First-principles data

r²SCAN+rVV10 gives silver (100) surface, bare before adsorption, with 9.0 × 10¹⁴ O atoms/cm² adsorbed (1.33 nm² slab cell) (remark: a rebuilt layer, which a real surface needn't reach; this method missed its lab check on level shifts) an E_vac − E_F of 5.41 eV and a Δφ vs. the unmodified surface of 1.13 eV.
optB88-vdW//rev-vdW-DF2 gives IrF6 adsorbed on the Ir (100) facet (remark: the same calculation in rev-vdW-DF2 missed its lab check) an adsorption energy (negative values indicate binding) of -2.58 eV and a ΔE_f (vs. Ir(s), HF(g), H2(g)) of 3.01 eV.
r2SCAN gives MgZnO2 (Pmc2₁) with Zr replacing 3.12% of the Mg atoms, a dopant density of 6.6×10²⁰ cm⁻³ (long-range-ordered alloy, regularly spaced neutral dopants, constrained to the pristine r2SCAN cell, no SO coupling) (remark: the same calculation in HSE06 missed its lab check) a theoretical energy gap change of the dopant-free host with an equal number of excess electrons in a homogeneous neutralizing background of -0.030 eV, a blue shift of the absorption edge of the undoped host at the same electron concentration in jellium of 1.085 eV, an electron optical effective mass (undoped host, same electron concentration, jellium background) of 0.504 m0 and an unscreened plasma frequency of the undoped host with the same number of electrons in a jellium background of 1.90 eV.
ωB97M-V//r²SCAN+rVV10 predicts that the reaction O-Mn(C5H5)* + H2 → O-MnH* + CpH (co-reactant's ligand exchange; following O-H* + MnCp2 → O-Mn(C5H5)* + CpH; the grafted Mn is bonded to one O and one OH of the surface) on hydroxylated α-cristobalite SiO2(101) with 4.9 single silanols per nm² (in-plane supercell area 1.63 nm²) (remark: not checked against measurements; a second program differs on some of this step's energies; the reference surface isn't in its lowest form; the reference surface relaxed to a lower form) has an E_rxn (separated products vs. separated reactants) of 1.15 eV, an E_rxn with the gaseous product still adsorbed, relative to the separated reactants of 0.43 eV and a desorption energy of the gaseous product of 0.72 eV.
HSE06 predicts that a pair made of Fe at the Ga position and Li at the Ga position (FeGa–LiGa) in β-Ga2O3 (charge -2, spin 5/2, on the Ga site with 6 O at a mean 2.00 Å and the Ga site with 6 O at a mean 2.00 Å, about C1 symmetry, nucleus: O with 2 Ga at 1.82 to 1.84 Å and 1 Fe at 1.99 Å, 1.99 Å from the atom with the most spin) has a N_p↑ − N_p↓ in the atom's PAW sphere of 0.068 electrons.
optB88-vdW//rev-vdW-DF2 predicts that SiH2Cl2* dissociating to SiH2Cl* + Cl* on Co/Si-terminated CoSi(100) at 0.6 iPr-dad/nm² (1.56 nm² cell, iPr-dad: 1,4-diisopropyl-1,4-diazabutadiene) (remark: the same calculation in rev-vdW-DF2 missed its lab check on clean surfaces' barriers; the barrier may be far too high, as the path may not begin at the reactant's lowest pose) has a reverse reaction barrier with respect to separately adsorbed products of 0.61 eV and a TS energy vs. gas-phase reactant of -1.42 eV.
HSE06 on r²SCAN geometries predicts that a Ga atom (bonded to 4 O; 2.78 Å from the defect) at interstitial H (charge +1; as a hydroxyl; nearest metals Zn at 2.3 Å, In at 2.6 Å, Ga at 2.8 Å, Zn at 2.9 Å and Ga at 2.9 Å) in amorphous In-Ga-Zn-O (In:Ga:Zn = 1:3:2) (remark: such values missed their lab check; a learned potential made the glass; includes a lasting rearrangement of the glass) has a nuclear quadrupole coupling constant C_Q of ⁷¹Ga of 13.4 MHz.
HSE06 gives B on Si's site next to Mg on Si's site in 4H-SiC (P63mc) (4H polytype, charge -2, spin 1/2, on the quasi-cubic site of Si and the quasi-cubic site of Si, about C1 symmetry, nucleus: C with 1 B at 1.78 Å and 3 Si at 1.88 to 1.90 Å, 2.63 Å from the atom with the most spin) an A_iso(¹³C) of 53.5 MHz, a ¹³C anisotropic hyperfine parameter b (A∥ = a + 2b) of 8.28 MHz, a net spin within the atom's Voronoi cell of 0.083 electrons, a spin-up minus spin-down s occupation in the atom's PAW sphere of 0.009 electrons and a N_p↑ − N_p↓ in the atom's PAW sphere of 0.046 electrons.
r2SCAN predicts that N2 O1 Si2 (Cmc2_1, No. 36) (sinoite-type, axes ordered c < b < a, [100] uniaxial tension, transverse and shear stresses relaxed) has a transverse strain ε_[010] under an applied tensile strain of 1% of -0.3 %, a transverse strain ε_[010] under an applied tensile strain of 2.5% of -0.8 %, a transverse strain ε_[010] under an applied tensile strain of 5% of -1.6 %, a transverse strain ε_[010] under an applied tensile strain of 7.5% of -2.5 %, a transverse strain ε_[010] under an applied tensile strain of 10% of -3.4 % and a transverse strain ε_[010] under an applied tensile strain of 12.5% of -4.3 %.
r²SCAN on HSE06 geometries predicts that Ca on Al's site next to Mg on Al's site in wurtzite AlN (P63mc) (charge 0, spin 1, about Cs symmetry, nucleus: Mg with 4 N at 2.00 to 2.06 Å, part of the defect, 3.3 Å from the atom with the most spin) (remark: the ground state is unsure; the isotropic part lacks core polarization) has an isotropic part of the ²⁵Mg hyperfine tensor of 2.08 MHz and a b(²⁵Mg) = (A∥ − a)/2 of -0.16 MHz.
r²SCAN with semicore states predicts that an In atom (bonded to 5 O at 2.11 to 2.20 Å) in a-In-Zn-O (cation ratio In:Zn = 1:3) (defect-free quenched configuration #6) (remark: such values missed their lab check, which had only other elements; a learned potential made the glass) has a ¹¹⁵In quadrupole coupling C_Q (eQV_zz/h) of 194 MHz.
r2SCAN gives an H atom (of a hydroxyl; nearest O at 0.973 and 2.35 Å; its O has Zn at 1.99 Å (which has 4 O), In at 2.24 Å (4 O), In at 2.44 Å (6 O)) at interstitial H (charge -1; as a hydroxyl; nearest metals Zn at 2.4 Å, In at 2.7 Å, In at 2.8 Å, In at 2.8 Å and Ga at 3.4 Å) in amorphous In-Ga-Zn-O (In:Ga:Zn = 4:2:3) (remark: such values missed their lab check, which had only other elements; a learned potential made the glass; it may ionize in a larger cell; metals trap two of the electrons, and in HSE06 such forms are almost never as stable as charge +1; includes a lasting rearrangement of the glass) a NQCC C_Q for ²H of 0.280 MHz and an EFG tensor asymmetry of 0.03.
harmonic transition-state theory on RPBE//rev-vdW-DF2 gives the reaction Ni(tmeda)Cl2* + Al(N(CH3)2)2* → Ni(tmeda)Cl* + Al(N(CH3)2)2Cl* on Al-terminated Ni2Al3(10-11) (tmeda: tetramethylethylenediamine) a common logarithm of the rate constant of the forward reaction in s⁻¹ per site, at 200 °C and unit coverages of 11.7, a common logarithm of the rate constant of the forward reaction in s⁻¹ per site, at 300 °C and unit coverages of 12.1, a common logarithm of the rate constant of the forward reaction in s⁻¹ per site, at 400 °C and unit coverages of 12.4 and a log10 of the reverse rate coefficient in s⁻¹ per surface site at 300 °C, for unit coverages of the reacting species of 2.6.
rev-vdW-DF2 predicts that AlH(CH3)2 adsorbed on Al/Sc-terminated Al3Sc(111) precovered with 2.5 (MeCp) per nm² (slab cell with a surface area of 2.03 nm²) (remark: this method missed its lab check on clean surfaces; the surface itself rearranges; the layer rearranges into a higher form than its reference, and a lower one may exist; may include a further rebuilding of the surface) has an adsorption energy (negative values indicate binding) of -1.23 eV.
ωB97M-V//ωB97X-D3(BJ) predicts that the gas-phase oxidative addition of CH3CH2I to Pt(CH3)2(CO)2 to form Pt(C2H5)(CH3)2I(CO)2 (remark: this method missed its lab check on transition metals' reaction enthalpies) has a molar reaction enthalpy Δ_rH at T = 298 K of -6.9 kJ/mol, a Gibbs free energy change for the reaction at 100 °C and 1 bar of 62.2 kJ/mol, a Gibbs free energy change for the reaction at 200 °C and 1 bar of 81.2 kJ/mol, a Gibbs free energy change for the reaction at 300 °C and 1 bar of 100.1 kJ/mol and a Gibbs free energy change for the reaction at 400 °C and 1 bar of 119.0 kJ/mol.
BEEF-vdW on rev-vdW-DF2 geometries predicts that an ordered monolayer of the amine C10H6F17N (R-NH2 → RNH2*, R = 1H,1H,2H,2H-perfluorodecyl) on pristine Au(111) (Γ = 2.75 molecules nm⁻², 1/cell) (remark: this kind of calculation missed its lab check; such changes were mostly too negative; without the herringbone reconstruction) has a coating-induced work function change of -1.15 eV.
PBEsol on r²SCAN geometries gives the recoil ejection of O from the surface of initially bare cubic TaN(100), then modified (N replaced by O: 5.2 per nm²) (kick along the outward normal to the O atom, which has 2 O-Ta bonds to the surface and is outermost, 0.77 nm² cell at 0 K) (remark: not checked against measurements) an energy required to fully detach neutral O without re-optimisation of any atomic positions of 8.65 eV.
PBEsol gives a single Al adatom on bare rutile TiO2(110) (no reaction with the surface) (remark: the same calculation in r2SCAN+rVV10 missed its lab check; an atom lies within the surface; the intact adatom is only metastable; the program warned about an electronic state; depends on the slab's thickness) an energy gain on adsorption of an isolated atom, E(slab) + E(free atom) − E(adatom/slab) of 5.20 eV.
HISS predicts that a Ni interstitial (Ni(i)) in monoclinic HfO2 (net magnetization 1 μB (q = +1), 0 μB (q = 0)) has a configuration-coordinate difference ΔQ between the q = +1 and q = 0 equilibrium geometries of 10.25 amu^½ Å and a maximum atomic displacement between charge states +1 and 0 of 1.21 angstrom.
rev-vdW-DF2//r²SCAN+rVV10 predicts that the reaction BH2* → BH* + H* (decomposition of an adsorbed fragment; the group's H moves to a surface C atom that is bonded to its site) at two bonded surface atoms (C-BH2 and bare C) on otherwise H-covered diamond(110) (1.07 nm² cell) (remark: r2SCAN+rVV10 missed its lab check on barriers; other bonds change too; the surface rearranged as it relaxed) has an activation energy of 1.17 eV and an E_a (reverse) of 0.98 eV.
RPBE gives a single Ta adatom on Ni(111) under 1.5% of biaxial compression (remark: the same calculation in r2SCAN+rVV10 missed its lab check on metal adatoms) an E_b of the adatom relative to the free atom (negative = bound) of -5.871 eV.
r2SCAN predicts that an O atom (bonded to 3 In and 1 Ga; to 2 In, 1 Ga and 1 Zn without the defect; 2.17 Å from the defect) at an O vacancy holding one H (charge -1; as H on metal; the missing O was bonded to 2 In and 1 Ga; nearest metals Ga at 2.0 Å, In at 2.4 Å, In at 2.4 Å, Zn at 3.1 Å and Ga at 3.1 Å) in amorphous In-Ga-Zn-O (In:Ga:Zn = 2:1:3) (remark: not checked against measurements; a learned potential made the glass; it may ionize in a larger cell; metals trap two of the electrons, and in HSE06 such forms are almost never as stable as charge +1; includes a lasting rearrangement of the glass; without the cell's charged background, about 0.2 eV higher per unit of positive charge; with the core hole its sign may differ) has an initial-state O 1s core-level shift (CLS) from the mean O binding energy in the defect-free film of 0.38 eV and a defect-induced initial-state shift in the O 1s binding energy of the same atom of -0.14 eV.
LAK on r²SCAN geometries predicts that an O atom (bonded to 1 Ga and 2 Zn; 3.23 Å from the defect) at an O vacancy (charge 0; the missing O was bonded to 1 Ga and 2 Zn; nearest metals Ga at 1.5 Å, Zn at 1.6 Å, Zn at 1.8 Å, Zn at 2.9 Å and Zn at 3.8 Å) in amorphous Ga-Zn oxide (Ga:Zn = 1:1) (remark: such values missed their lab check; a learned potential made the glass) has a ¹⁷O QCC (C_Q) of 3.59 MHz.
optB88-vdW//rev-vdW-DF2 gives transfer of one I atom from adsorbed cyclo[CH(SiI2)CHCHCHCH] to the surface, giving cyclo[CH(SiI)CHCHCHCH]*, on the silicon-terminated (110) facet of Mo5Si3 (remark: the same calculation in rev-vdW-DF2 missed its lab check; only an estimate, as no saddle converged) an E_TS − E_IS, with the adsorbed reactant as initial state of 0.20 eV.